HSE06 run on Ba₆IrPt₂ (R3̄), Co_Ir center, 1 in 4 finished: average DOS within approximately ±0.4 eV of the Fermi level = 0.555 states/eV per atom
TASK run on CeRu2CP (Cmcm) finished: average DOS within approximately ±0.4 eV of the Fermi level = 1.230 states/eV per atom
HSE06 run on Ca2Ir2GaGe (P4mm) finished: average DOS within approximately ±0.4 eV of the Fermi level = 0.348 states/eV per atom
HSE06 run on Ta₆GaSb (Pm3̄), Sc_Ta center, 1 in 24 finished: average DOS within approximately ±0.4 eV of the Fermi level = 0.741 states/eV per atom
PBEsol run on tetragonal Nb₄N₃, Ce_Nb center (4-fold site), 25% Ce finished: average DOS within approximately ±0.4 eV of the Fermi level = 0.828 states/eV per atom
HSE12 run on LaAg3Al2 (P6/mmm), Pb substituting for Al, 1 in 12 finished: average DOS within approximately ±0.4 eV of the Fermi level = 0.426 states/eV per atom
r2SCAN run on RhCo₅Pt₂ (I4/mmm), neutral Rh_Co center (next to 8 Co and 4 Pt), 32-atom cell finished: average DOS within approximately ±0.4 eV of the Fermi level = 0.865 states/eV per atom, spin polarization near the Fermi level = -65.59 %, total spin magnetic moment of the cell = 46.89 Bohr magnetons, largest atomic spin magnetic moment = 2.182 Bohr magnetons
HSE06 run on rock-salt hafnium(IV) carbide (Fm3̄m), Ni_Hf center, 1 in 16 finished: average DOS within approximately ±0.4 eV of the Fermi level = 0.108 states/eV per atom
HSEsol run on WMo₂SnS₈ (P3m1), neutral Va_Mo center (site 2 of 2), 36-atom cell finished: average DOS within approximately ±0.4 eV of the Fermi level = 0.047 states/eV per atom
HSE06 run on YScAl₄ (F4̄3m), Zr_Sc center, 1 in 8 finished: average DOS within approximately ±0.4 eV of the Fermi level = 0.412 states/eV per atom
v2-sregTM run on Ti3VCo4 (P4/mmm) finished: average DOS within approximately ±0.4 eV of the Fermi level = 0.760 states/eV per atom, spin polarization near the Fermi level = 63.25 %, largest atomic spin magnetic moment = 1.227 Bohr magnetons
r2SCAN run on Ir₈In (I4/mmm), Co_Ir center (next to 2 In and 10 Ir), 1 in 24 finished: average DOS within approximately ±0.4 eV of the Fermi level = 1.065 states/eV per atom, spin polarization near the Fermi level = 0.10 %, total spin magnetic moment of the cell = 2.45 Bohr magnetons, largest atomic spin magnetic moment = 2.040 Bohr magnetons
r2SCAN run on LaNi₄Zn₂ (I4/mmm), neutral Va_La center, 28-atom cell finished: average DOS within approximately ±0.4 eV of the Fermi level = 0.982 states/eV per atom
HSE06 run on ScHfIr₂ (P4/mmm), Fe_Ir center, 1 in 16 finished: average DOS within approximately ±0.4 eV of the Fermi level = 0.259 states/eV per atom
r2SCAN+SOC run on Y7Sc7Te2Se12 (R3), far pair finished: average DOS within approximately ±0.4 eV of the Fermi level = 0.568 states/eV per atom
HSE06 run on Nb₂NiSi₂ (C2/m) finished: average DOS within approximately ±0.4 eV of the Fermi level = 0.225 states/eV per atom, Voigt–Reuss–Hill shear modulus = 138.3 GPa, Young's modulus (Voigt–Reuss–Hill average) = 343.0 GPa, Poisson's ratio (Voigt–Reuss–Hill average) = 0.240, aggregate compressional wave velocity V_P = 7.532 km/s, shear sound speed (polycrystalline) = 4.406 km/s